Simulation summary

PdNiGe2 [Pmc21]
functional: PBEsol
DOS near E_F (about ±0.2 eV): 0.303 states/eV per atom